isolated neutral C–Hg diatomic system, lowest electronic state found, the interaction energy over the bare nuclei's repulsion by scalar-relativistic r²SCAN (remark: not checked against measurements) -> interatomic screening function at 1.8 Å separation -8.37e-05, interatomic screening function at 2 Å separation -0.000265
elementary step SiFCH3* + * → SiCH3* + F* on TaSi2(10-12) with Si termination by rev-vdW-DF2 (remark: not checked against measurements) -> ΔrE for separately adsorbed species -0.34 eV
tetragonal (P42/nmc) Hf0.5Zr0.5O2 with Dy on 18.8% of the cation sites and compensating vacancies on 4.69% of the O sites, stress-free, one quasi-random Hf13Zr13Dy6O61 cell by r²SCAN+rVV10 (remark: not checked against measurements; the tetragonal cell is distorted, and is tetragonal only on average; nearer to cubic than to tetragonal) -> K_VRH 207 GPa, isotropic aggregate shear modulus, (GV + GR)/2 88 GPa
amorphous oxide with a metal composition of In:Ga:Zn = 4:2:3, O atom (bonded to 1 In, 1 Ga and 2 Zn; to 1 In and 2 Zn without the defect; 3.22 Å from the defect) at an O vacancy holding two H (charge +2; as one H on metal and a hydroxyl; the missing O was bonded to 3 In and 1 Zn; nearest metals In at 2.0 Å, Zn at 2.1 Å, In at 2.3 Å, In at 2.7 Å and Ga at 3.1 Å) by r2SCAN (remark: not checked against measurements; a learned potential made the glass; without the cell's charged background, about 0.2 eV higher per unit of positive charge; with the core hole its sign may differ) -> O 1s XPS binding energy shift (initial-state approximation) referenced to the mean of all O sites in the defect-free film 0.36 eV, initial-state ΔBE(O 1s) vs. the same atom without the defect 0.95 eV